compound & case & method & remark & thermochemical threshold energy at 0 K [eV] \\
\hline
gas-phase dissociative ionization e⁻ + PtCp2 → PtCp⁺ + Cp + 2 e⁻ & - & B2GP-PLYP-D3(BJ)//ωB97X-D3(BJ) & not checked against measurements; a ground state's spin is unsure & 10.68 \\
gas-phase dissociative electron attachment e⁻ + Te(NHMe)(NEtMe) → Te(NHMe)⁻ + NEtMe & - & ωB97M-V//ωB97X-D3(BJ) & not checked against measurements & 0.20 \\
the gas-phase dissociative electron attachment e⁻ + Sb(NEtMe)2(OH) → Sb(NEtMe)(OH) + NEtMe⁻ & - & ωB97M-V//ωB97X-D3(BJ) & not checked against measurements & 1.84 \\
gas-phase dissociative electron attachment e⁻ + SbMe2(OSiMe3) → SbMe2⁻ + OSiMe3 & - & ωB97M-V//ωB97X-D3(BJ) & not checked against measurements & 2.85 \\
gas-phase dissociative electron attachment e⁻ + MnCp(CO)(PF3) → Mn(CO)(PF3)⁻ + Cp & - & ωB97M-V//ωB97X-D3(BJ) & not checked against measurements; the double hybrid and the other functionals disagree; a ground state's spin is unsure; spin-contaminated & 2.73 \\
the gas-phase dissociative electron attachment e⁻ + CoCp(CO)(OH2) → Co(CO)(OH2) + Cp⁻ & - & r2SCAN-D4//ωB97X-D3(BJ) & not checked against measurements; a ground state's spin is unsure & 1.25 \\
gas-phase dissociative ionization e⁻ + LaEt2(OH) → LaEt(OH)⁺ (rearranged) + C2H5 + 2 e⁻ & - & ωB97M-V//ωB97X-D3(BJ) & not checked against measurements & 7.32 \\
the gas-phase dissociative electron attachment e⁻ + Ru(vtms)(CO)3 → Ru(vtms)(CO)2⁻ + CO & vtms: vinyltrimethylsilane & B2GP-PLYP-D3(BJ)//ωB97X-D3(BJ) & not checked against measurements & -0.05 \\
gas-phase dissociative electron attachment e⁻ + Sn(allyl)2 → Sn(allyl) + allyl⁻ & - & CCSD(T)//ωB97X-D3(BJ) & not checked against measurements & 1.41 \\
gas-phase dissociative electron attachment e⁻ + GeMe3(NHMe) → GeMe2(NHMe)⁻ + CH3 & - & CCSD(T)//ωB97X-D3(BJ) & not checked against measurements & 2.05 \\
gas-phase dissociative ionization e⁻ + Ru(NH2)(hfac)(CO)2 → Ru(NH2)(CO)2⁺ + hfac + 2 e⁻ & hfac: hexafluoroacetylacetonato & PBE0-D3(BJ)//ωB97X-D3(BJ) & not checked against measurements; a ground state's spin is unsure & 11.54 \\
gas-phase dissociative ionization e⁻ + PH2(hmds) → PH(hmds) + H⁺ + 2 e⁻ & hmds: bis(trimethylsilyl)amido & r2SCAN-D4//ωB97X-D3(BJ) & not checked against measurements & 16.62 \\
gas-phase dissociative ionization e⁻ + ZnH(OSiMe3) → ZnH + OSiMe3⁺ (rearranged) + 2 e⁻ & - & CCSD(T)//ωB97X-D3(BJ) & not checked against measurements & 10.88 \\
the gas-phase dissociative ionization e⁻ + TaO(OH)(OtBu)2 → TaO(OtBu)2 + OH⁺ + 2 e⁻ & - & B2GP-PLYP-D3(BJ)//ωB97X-D3(BJ) & not checked against measurements & 18.46 \\
gas-phase dissociative electron attachment e⁻ + ScCp2(SiH3) → ScCp(SiH3) + Cp⁻ & - & r2SCAN-D4//ωB97X-D3(BJ) & not checked against measurements & 2.72 \\
gas-phase dissociative ionization e⁻ + Mo(CO)5(NMe3) → Mo(CO)4(NMe3)⁺ (rearranged) + CO + 2 e⁻ & - & ωB97M-V//ωB97X-D3(BJ) & not checked against measurements; far from the other functionals & 8.24 \\
gas-phase ion-pair formation e⁻ + BH2(NMe2) → BH2⁻ + NMe2⁺ (rearranged) + e⁻ & - & r2SCAN-D4//ωB97X-D3(BJ) & not checked against measurements; a ground state's spin is unsure & 10.83 \\
gas-phase dissociative ionization e⁻ + Co(NMe2)2 → Co(NMe2) + NMe2⁺ (rearranged) + 2 e⁻ & - & r2SCAN-D4//ωB97X-D3(BJ) & not checked against measurements; a ground state's spin is unsure & 8.90 \\
gas-phase dissociative ionization e⁻ + MoCpH(CO) → MoCp(CO) + H⁺ + 2 e⁻ & - & CCSD(T)//ωB97X-D3(BJ) & not checked against measurements; some of this molecule's thresholds have a large triples correction; a ground state's spin is unsure & 16.38 \\
gas-phase dissociative electron attachment e⁻ + SbH(NEtMe)2 → Sb(NEtMe)2 + H⁻ & - & CCSD(T)//ωB97X-D3(BJ) & not checked against measurements & 2.02 \\
gas-phase dissociative electron attachment e⁻ + CrCp(OH) → Cr(OH) + Cp⁻ & - & ωB97M-V//ωB97X-D3(BJ) & not checked against measurements & 1.51 \\
gas-phase ion-pair formation e⁻ + TiH(vinyl)3 → TiH(vinyl)2⁺ + C2H3⁻ + e⁻ & - & B2GP-PLYP-D3(BJ)//ωB97X-D3(BJ) & not checked against measurements & 9.04 \\
gas-phase dissociative ionization e⁻ + Nb(iPr)Cl$_4$ → NbCl$_4$ + iPr⁺ + 2 e⁻ & - & r2SCAN-D4//ωB97X-D3(BJ) & not checked against measurements & 8.79 \\
gas-phase dissociative ionization e⁻ + Te(tBu)Cl → Te(tBu) + Cl⁺ + 2 e⁻ & - & PBE0-D3(BJ)//ωB97X-D3(BJ) & not checked against measurements & 15.73 \\